PBE0-D3(BJ)/SMD//B3LYP-D4 gives the reaction of the F⁻ anion with SiH(GeH3)(OH)–GeH3 (model compound for SiGe) that cleaves the Si–Ge linkage in water (1 M etchant, 3 more waters treated explicitly, associative channel) (remark: this method missed its lab check; ωB97M-V's barriers for Ge and SiGe are far above those from measured etch rates) a Gibbs energy barrier at 25 °C (largest rise from the reactants or any minimum reached first) of 43.4 kJ/mol and a log10 of the Eyring rate per bond in s⁻¹ (25 °C, 1 mol/L of etchant) of 5.2.